r2SCAN+rVV10 run on SrTh2GeBiSb [P3m1] finished: shear modulus = 35 GPa, Young's modulus = 89 GPa